{"compound": "zinc-blende aluminum arsenide", "system": "F-for-As substitution", "method": "DD-RSH-CAM", "shortest F–Al separation, defect charge +2 [Å]": 1.91, "off-center displacement of F (charge state +2) [Å]": 0.92, "shortest F–Al separation, defect charge 0 [Å]": 1.86, "off-center displacement of F (charge state 0) [Å]": 1.27, "shortest F–Al separation, defect charge -1 [Å]": 1.78, "off-center displacement of F (charge state -1) [Å]": 1.39}